DFT results

Compound & Space group & Theory & Result \\
\hline
PdCu2Bi & P3 & r2SCAN+rVV10 & ρ 10.86 g/cm3; signed distance to the hull of all other phases (positive above) 25 meV/atom; cohesive energy of the solid 3.94 eV atom⁻¹; N(E_F) 0.37 per eV per atom \\
hexagonal Ti7B3 & #193 & r²SCAN & maximum atomic magnetic moment μ_max 0.69 Bohr magnetons; μ_0M_s 0.00 T; Fermi-level spin polarization magnitude 0.00 %; energy by which FM order is favored over the best competing order -33 meV per magnetic atom \\